1. polar Pca2_1 Hf$_{0.5}$Zr$_{0.5}$O$_2$(001) slab between the (110) faces of two tungsten electrodes shorted together, 8 cation planes thick, ordered alloy, bcc W strained to fit the film, abrupt single-domain model, polarization counted from cubic fluorite, with 1 O added for each outermost cation at its top interface, polarized away from the top interface: PBEsol with a finer k-mesh on r²SCAN+rVV10 geometries (remark: not checked against measurements; includes any change in the interface's reconstruction) formation energy of the O-rich interface from the stoichiometric one, referenced to O$_2$ at 0 K without correction -3.82 eV per O added
2. HCl adsorbed on aminated monoclinic HfO2(001), with 3.8 bridging NH2 and 3.8 bridging OH per nm², coverage 0.95 per nm², intact: HSE06-D3//r²SCAN+rVV10 (remark: not checked against measurements; the surface is metastable, as it has a lower form; at best metastable, as a reacted form is lower in r2SCAN+rVV10) adsorbate binding energy E$_b$ (more negative = stronger binding) -0.37 eV
3. vacant N site near the interface of Si$_3$N$_4$ on both polar faces of GaN, 6.0 Å into the GaN from interface 2, the N face, (000-1), of GaN against Si3N4, total charge +2, reaction: H in the N vacancy → the vacancy + H on a nearby anion: HISS + transition-state theory with a kT/h prefactor (remark: one path at one site in one model; the products have a lower arrangement; not checked against measurements) log10 of the backward rate constant in s⁻¹, including ZPE correction, at 125 °C 1.7, log10 of the backward rate constant in s⁻¹, including ZPE correction, at 400 °C 6.5
4. ZnTe (F-43m, cubic), tantalum interstitial defect ($\mathrm{Ta_{i}}$): r²SCAN+rVV10 with HSE06 band edges (remark: a lower state may be missing) zero-phonon line (ZPL) for hole capture at q = +1 1.27 eV, relaxation energy E$_{rel}$ (hole capture, initial charge +1) 0.25 eV, mean phonon energy of the q → q + 1 hole-capture transition with q = +1 17 meV, lower bound to the Huang-Rhys S factor for hole capture at a centre in charge state +1 14.7, crossing-point barrier for nonradiative multiphonon hole capture by the center in charge state +1 1.06 eV, emission linewidth at 300 K for hole capture by the +1 charge state 0.27 eV
5. BHF* → BF* + H* on Ir(111): rev-vdW-DF2 (remark: the saddle is mainly another motion than the bond's breaking) breaking B-H bond distance at the TS 1.22 Å, TS imaginary mode frequency with a frozen slab (absolute value) 78 1/cm, q$_{Bader}$(ads) at the TS 0.16 e, zero-point energy correction to the forward activation energy -0.01 eV
6. hydrogen interstitial (H_i) in a-In-Ga-Zn-O with In:Ga:Zn = 1:2:1, structure 8, 171 atoms per cell: HISS (remark: a learned potential made the glass; the activation energy is too high, to judge by measurements; the highest saddle's energy is only estimated) long-range diffusion barrier relative to the most stable site, q = +1 1.76 eV
7. amorphous 1:3:2 indium-gallium-zinc oxide, Zn atom (bonded to 4 O at 1.88 to 2.06 Å), quenched sample no. 2, free of defects: r²SCAN (remark: such values missed their lab check; a learned potential made the glass) nuclear quadrupole coupling constant C_Q of ⁶⁷Zn -27.8 MHz, asymmetry η$_Q$ of the quadrupole coupling tensor 0.43
8. H-terminated Si(100)-(2×1) (initially one H per dimer atom) with 5.1 H atoms per nm² replaced by F, recoil ejection of F from the surface, outermost F atom with 1 F-Si bond to the surface, 6.846 eV recoil along the outward surface normal, 1.18 nm² cell, 0 K, single trajectory: r²SCAN molecular dynamics local magnetic moment in the atomic spheres of the F at 6.76 fs 0.00 μB, local magnetic moment in the atomic spheres of the F at 14.92 fs 0.00 μB, local magnetic moment in the atomic spheres of the F at 23.92 fs 0.00 μB, local magnetic moment in the atomic spheres of the F at 35.92 fs 0.49 μB, local magnetic moment in the atomic spheres of the F at 52.42 fs 0.56 μB
9. NbAs (I4$_1$md, tetragonal), unsupported 1.77-nm-thick nanosheet with (001) faces, made, 12-atomic-layer slab, asymmetric termination, ordered F adsorption on the Nb-terminated top side at a coverage of 8.3 × 10¹⁴ atoms/cm²: PBEsol + non-self-consistent spin-orbit coupling on rescaled r²SCAN geometries density of states at the Fermi energy per conductor atom 0.369 states/(eV atom)
10. bare Cu(111), C atom (bonded to O and 2 C; one of 2 alike) of intact adsorbed acetylacetone (enol), coverage 1.14 per nm²: RPBE ΔSCF on r²SCAN+rVV10 geometries (remark: its lab check passed, but had no case like this) C 1s XPS peak position on a Fermi-referenced binding-energy scale calibrated with one measured line 285.69 eV
11. Ce-substituted Pca2₁ Hf$_{0.5}$Zr$_{0.5}$O$_2$, 6.25% of cation sites, (111) thin film under 0% biaxial strain, one quasirandom Hf$_{15}$Zr$_{15}$Ce$_2$O$_{64}$ supercell: r²SCAN+rVV10 effective coordination number of oxygen 3.4, mean bond length at O sites 2.146 Å
12. wurtzite AlN (P63mc), Na on Al's site, with the pure elements as reservoirs: rev-vdW-DF2 with HSE06 band edges (remark: not converged with the cell's size; not checked against measurements) defect formation enthalpy with the Fermi energy at midgap 5.44 eV, ground-state defect charge for E$_F$ − E$_V$ = E$_g$/2 -2 e
13. electron attachment to an isolated GaF$_2$(OH) molecule with dissociation into neutral GaF$_2$ and the OH⁻ anion: PBE0-D3(BJ)//ωB97X-D3(BJ) (remark: not checked against measurements) thermochemical threshold at 0 K 2.48 eV
14. w-AlN:La with La at 25% of cation sites, stress-free, Al$_{36}$La$_{12}$N$_{48}$ SQS supercell, one configuration, monodomain: r²SCAN (remark: not checked against measurements) elastic constant C$_{11}$ 248 GPa, elastic constant C$_{12}$ 116 GPa, elastic constant C$_{13}$ 98 GPa, elastic constant C$_{33}$ 273 GPa, elastic constant C$_{44}$ 68 GPa
15. fluorinated m-ZrO$_2$(-111), F areal density 18.0 × 10¹⁴ cm⁻², reaction Zr* + 4 F* + 4 HBr(g) → Zr vacancy + ZrBr4(g) + 4 HF(g) at a top Zr atom (originally bonded to already come out onto the surface, 6.4 Å from its site, and has 6 F), 1.33 nm² cell of a rebuilt version of the surface: ωB97M-V//r²SCAN+rVV10 (remark: r2SCAN+rVV10 missed its lab check on which materials etch; the surface has many rebuilt forms, and lower ones may exist; the surface is metastable, as it has a lower form) total reaction energy per atom removed 3.38 eV
16. amorphous SiO2 with 4.1 OH per nm², band of the umbrella of CH3 bonded to Si (3 modes per cell) at the reacting site after the step O-H* + SiMe3(OEt) → O-SiMe3* + EtOH, 1.5 nm² cell: PBEsol (remark: not checked against measurements; one small patch, and a learned potential made the glass; the product may have lower forms) IR intensity per cell with the field normal to the surface 29 km/mol